DFT results

According to r2SCAN, interstitial Pd in GaAl3P4 [P-43m] (an ordered alloy) has a nearest-neighbour Pd–Al distance, charge state +1 of 2.50 Å.